Na2InGa (space group #216) by DFT-r2SCAN → formation energy -0.18 eV per atom
WMoS3Se (space group Pm) by PBE+D3(BJ) → formation energy -0.89 eV per atom
ZrSiCSn (space group #156) by DFT (LDA) (remark: doubtful: it includes the strain energy of another functional's geometry) → formation energy 0.56 eV per atom
PtPdSi2 (space group Pmn21) by DFT-r2SCAN → formation energy -0.61 eV per atom
HfTiTaN3 (space group #156) by DFT (LDA) → formation energy -1.90 eV per atom
SnPS3 (space group P21/c) by DFT-PBE → formation energy -0.35 eV per atom
In4TeSe2S (space group #156) by r2SCAN+D3(BJ) (remark: doubtful: it includes the strain energy of another functional's geometry) → formation energy -0.61 eV per atom
CsCl-type ScCd by SevenNet-l3i5 (machine-learned potential) → formation energy -0.30 eV per atom